Computed values

When an O atom (bonded to 3 In; 2.86 Å from the defect) at interstitial H (charge -1; as H on metal; nearest metals Zn at 1.9 Å, Ga at 2.0 Å, In at 2.1 Å, In at 3.1 Å and In at 3.1 Å) in non-crystalline In–Ga–Zn oxide with [In]:[Ga]:[Zn] = 10:1:1 is calculated with r2SCAN (remark: not checked against measurements; a learned potential made the glass; usually not the lowest form at this charge; without the cell's charged background, about 0.2 eV higher per unit of positive charge; with the core hole its sign may differ), the initial-state ΔBE(O 1s) vs. the O mean in the defect-free film is -0.61 eV and the initial-state chemical shift of the O 1s XPS binding energy from the same atom's defect-free value is -0.04 eV.